Calculated properties

WSi2 (tungsten disilicide) (I4/mmm, No. 139), interstitial B (B_{i}) diffusion / r2SCAN+rVV10 on rescaled r2SCAN geometries (remark: not checked against measurements) / migration energy Em along [001] excluding zero-point energy: 2.08 eV / diffusion barrier along [001] with r2SCAN zero-point correction: 2.05 eV
Ti2N (dititanium nitride) (P42/mnm, No. 136), interstitial F (F_{i}) diffusion / r2SCAN+rVV10 on rescaled r2SCAN geometries (remark: not checked against measurements) / migration energy Em along [001] excluding zero-point energy: 0.15 eV / diffusion barrier along [001] with r2SCAN zero-point correction: 0.15 eV